DFT results

* monoclinic Bi3ScSr3 in C2/m, No. 12: r²SCAN+rVV10 E_above_hull 66 meV per atom, cohesion energy 3.50 eV per atom, crystallographic density Dx 5.73 g/cc, formation energy per atom including spin-orbit coupling -0.957 eV per atom
* Cu3Al in I4/mmm: r²SCAN Cu 3d electron count per atom (filled states) 9.7, centroid of the occupied Cu 3d PDOS (EF = 0) -3.49 eV, Al 3p electron count per atom (filled states) 2.8, centroid of the occupied Al 3p PDOS (EF = 0) -4.08 eV
* monoclinic BaF7Nb in P21/m, No. 11: r²SCAN Ba 5p electron count per atom (filled states) 6.0, barium 5p band centre (filled states only, valence band top at zero) -8.32 eV, Nb 4d electron count per atom (filled states) 2.1, niobium 4d band centre (filled states only, valence band top at zero) -3.49 eV, F 2p electron count per atom (filled states) 5.6, fluorine 2p band centre (filled states only, valence band top at zero) -1.69 eV
* orthorhombic B2Hf2Mo in Immm, No. 71: r²SCAN nearest-neighbour spacing d(B–B) 1.82 angstrom, shortest Mo–B bond length 2.37 angstrom, shortest Hf–B bond length 2.53 angstrom
* hexagonal CuGeSe7Y3 in P63, No. 173: r²SCAN compression modulus 55 GPa
* monoclinic AgF8Zn3 in Cm, No. 8: r²SCAN shortest Zn–F bond length 1.94 angstrom, shortest Ag–F bond length 2.02 angstrom
* rhombohedral Br8In3MgTl3 in R-3m, No. 166: r²SCAN+rVV10 shortest Mg–Br bond length 2.72 angstrom, shortest In–Br bond length 3.24 angstrom, shortest Tl–Br bond length 3.27 angstrom
* tetragonal LaNi4P2 in P42/mnm, No. 136: r²SCAN Bader volume averaged over La sites 18.1 Å³, Bader volume averaged over Ni sites 11.6 Å³, Bader volume averaged over P sites 15.6 Å³
* triclinic C28H22CuN4O6 in P-1, No. 2: r²SCAN+rVV10 electron mass 26° off the [10−1] direction 19 m0, electron mass 11° off the [101] direction 36 m0
* monoclinic Br2Cl4Tl2U in C2/m, No. 12: r²SCAN+U Bader volume averaged over Tl sites 34.0 Å³, Bader volume averaged over U sites 19.1 Å³, Bader volume averaged over Br sites 38.9 Å³, Bader volume averaged over Cl sites 33.2 Å³
* hexagonal CoGeTi in P-62m, No. 189: r²SCAN formation energy from the elements -0.51 eV per atom
* tetragonal Ge2HoRu2 in I4/mmm, No. 139: r²SCAN shortest Ru–Ge bond length 2.42 angstrom, shortest Ho–Ru bond length 3.23 angstrom
* GaMoSbO6 in P42nm: r²SCAN hydrostatic pressure coefficient of the energy gap -3.6 meV/GPa, computed V(dE_g/dV) 0.79 eV, computed slope of the minimum direct gap vs. ln(V/V0) 1.65 eV, slope of ln(magnetic moment) vs. ln(volume) 0.13, K 221 GPa
* hexagonal Ge3LaRh6Si in P-6m2, No. 187: r²SCAN La-5d N(EF) per eV per La atom 0.32, La-4f N(EF) per eV per La atom 0.047, Rh-4d N(EF) per eV per Rh atom 0.42, Ge-4s N(EF) per eV per Ge atom 0.039, Ge-4p N(EF) per eV per Ge atom 0.14, Si-3p N(EF) per eV per Si atom 0.13
* monoclinic C6H3N3O2S in P21/c, No. 14: r²SCAN+rVV10 formation energy from the elements 0.04 eV per atom
* triclinic Bi5Fe4MnO15 in P1, No. 1: r²SCAN+U magnetic moment per atom 0.00 μB per atom